{"compound": "HfNZr", "space_group": "Pmn21", "system": "tantalum dopant on a zirconium site (Ta_Zr), site fraction 1/8", "method": "r2SCAN+SOC", "mean density of states in a window of roughly ±0.4 eV centred on E_F [states/eV per atom]": 0.398}
{"compound": "Ge7Si", "space_group": "R3", "system": "antimony dopant on a germanium site (Sb_Ge) (site 2 of 3), 7.14% Sb doping", "method": "GGA-PBE", "mean density of states in a window of roughly ±0.4 eV centred on E_F [states/eV per atom]": 0.297}
{"compound": "PtPdGe2", "space_group": "Pmn21", "system": "(100) surface, 7.3 Å film", "method": "GGA-PBE", "mean density of states in a window of roughly ±0.4 eV centred on E_F [states/eV per atom]": 0.451}
{"compound": "α-elemental iron", "system": "manganese on a lattice site (Mn_Fe), 6.25% Mn doping", "method": "GGA-PBEsol", "mean density of states in a window of roughly ±0.4 eV centred on E_F [states/eV per atom]": 0.980, "spin polarisation of the electronic states near the Fermi level [%]": 35.82, "total spin moment m_s of the cell [μ_B]": 32.47, "maximum local spin moment [μ_B]": 2.319}
{"compound": "dihafnium sulfide", "space_group": "P63/mmc", "system": "neutral hafnium vacancy (V_Hf), supercell of 24 atoms", "method": "GGA-PBEsol", "mean density of states in a window of roughly ±0.4 eV centred on E_F [states/eV per atom]": 0.522}
{"compound": "CHfN3Zr3", "space_group": "R3m", "system": "oxygen dopant on a nitrogen site (O_N) (site 2 of 3), site fraction 1/12", "method": "GGA-PBEsol", "mean density of states in a window of roughly ±0.4 eV centred on E_F [states/eV per atom]": 0.271}
{"compound": "ScSn3", "space_group": "P63/mmc", "system": "neutral interstitial carbon atom (C_i), supercell of 24 atoms", "method": "GGA-PBEsol", "mean density of states in a window of roughly ±0.4 eV centred on E_F [states/eV per atom]": 0.551}
{"compound": "Pd3Pt5", "space_group": "P2/m", "system": "indium dopant on a palladium site (In_Pd) (next to 6 Pd and 6 Pt), 8.33% In doping", "method": "rev-vdW-DF2", "remark": "doubtful", "mean density of states in a window of roughly ±0.4 eV centred on E_F [states/eV per atom]": 1.357}